Computed values

wurtzite zinc oxide, -3% isotropic strain within the (10-10) plane | PET-OMAD-S (machine-learned potential) | lowest optical phonon at the zone centre (negative if imaginary): 77.83 cm⁻¹
GeIBr (C2/m) | DFT (LDA) | lowest optical phonon at the zone centre (negative if imaginary): 48.02 cm⁻¹
monoclinic CuKMgSe2 (P2/c, monoclinic), under 4 GPa pressure | DFT-r2SCAN (remark: doubtful: two programs disagree under PBEsol) | lowest optical phonon at the zone centre (negative if imaginary): -51.33 cm⁻¹
orthorhombic BaCuSb (Cmcm, orthorhombic) | HISS | volume: 29 Å³/atom